Calculated properties

With GGA-PBEsol, we obtain for MgIn2Se4 (P-42m) (remark: without LO-TO splitting) a highest zone-center phonon of 291 cm⁻¹.

Calculations on Al3InN4 (Amm2) with r2SCAN+D3(BJ) yield a calculated band gap of 2.44 eV.

With AM05, we obtain for AgCu (R-3m) (on the lattice of PtCu) a density of states within about 0.2 eV of the Fermi level of 0.273 states/eV per atom, a mean Fermi velocity of 12.40 10⁵ m/s, a Drude plasma energy (mean over directions) of 9.180 eV, a Drude plasma energy (in the basal plane) of 9.239 eV, a Drude plasma energy (along c) of 9.061 eV and a resistivity times mean free path, ρλ (mean over directions) of 7.352 10⁻¹⁶ Ω m².

Calculations on ZnCdTe2 (Pmc21) (under +1.5% shear between [100] and [001]) with mBJ yield a calculated smallest direct gap of 1.989 eV.

Calculations on PtSrTe (I41md) with r²SCAN yield a formation energy of -1.21 eV per atom.

Calculations on RuFe3Si4 (Im-3m) with WC (remark: doubtful: it includes the strain energy of another functional's geometry) yield an energy of mixing from FeSi and RuSi in the Pm-3m structure of 57.11 meV/atom.

Calculations on Al3Ti6CN2 (Cm) with GGA-PBEsol yield a density of states within about 0.4 eV of the Fermi level of 0.457 states/eV per atom, a shear modulus (Hill average) of 120.3 GPa, a Young's modulus (Hill average) of 287.2 GPa, a highest zone-centre vibration of the computed cell of 694.9 cm⁻¹, an energy of mixing from Ti2AlN and Ti2AlC in the R3m structure of -9.821 meV/atom and a Poisson's ratio (Hill average) of 0.194.

Calculations on In4PAsSb2 (Amm2) with r²SCAN yield a formation energy of -0.27 eV per atom.